Simulation summary

AlTiBr6 (R-3) by r2SCAN (remark: doubtful: the run may have ended in a false, metastable or unconverged electronic or spin state) => density of states within about 0.2 eV of the Fermi level 0.542 states/eV per atom
Al4RuRh2 (R3m) by PBEsol (remark: doubtful: the average over energy may be far from the value at the Fermi level itself, and can even change the other way) => density of states within about 0.2 eV of the Fermi level 0.610 states/eV per atom
SnCe (P6_3/mmc) by HSE06 => density of states within about 0.2 eV of the Fermi level 0.475 states/eV per atom, mean Fermi velocity 2.628 10⁵ m/s
Nb4FeIr3 (I4/mmm) by optB88-vdW => density of states within about 0.2 eV of the Fermi level 0.993 states/eV per atom
Cu4AgDy (F-43m), biaxially strained by +2% in the (111) plane by HSE06 (remark: doubtful: the cells may be in different spin or electronic states, so their differences needn't come from the stated change) => density of states within about 0.2 eV of the Fermi level 0.378 states/eV per atom, spin polarisation near the Fermi level -15.33 %, largest spin moment on one atom 5.087 μB
ψ-In2Au3 by HSE06 => density of states within about 0.2 eV of the Fermi level 0.225 states/eV per atom
SnGaPt2Mg4 (P-6m2), +1% uniaxial deformation along [1-100] by LDA => density of states within about 0.2 eV of the Fermi level 0.187 states/eV per atom
TaSn2S6 (R-3), +1.5% shear strain between [11-20] and [0001] by LDA => density of states within about 0.2 eV of the Fermi level 0.231 states/eV per atom
NiRu3 (Pmm2), biaxially strained by +0.75% in the (001) plane by PBEsol => density of states within about 0.2 eV of the Fermi level 1.006 states/eV per atom, mean Fermi velocity 3.590 10⁵ m/s, energy relative to the unstrained cell 2.346 meV/atom, mean in-plane stress, positive in tension 4.378 GPa
Hf2TiNiSi4 (Pmm2) by PBEsol => density of states within about 0.2 eV of the Fermi level 0.481 states/eV per atom
V4Mo3Ir2 (P-3m1), at 8 GPa by MS1 => density of states within about 0.2 eV of the Fermi level 0.834 states/eV per atom
Ti3Si (Fm-3m) by r2SCAN => density of states within about 0.2 eV of the Fermi level 0.513 states/eV per atom, mean Fermi velocity 2.776 10⁵ m/s, spin polarisation near the Fermi level -25.11 %, shear modulus (Hill average) 55.38 GPa, Young's modulus (Hill average) 146.1 GPa, elastic constant C11 175.9 GPa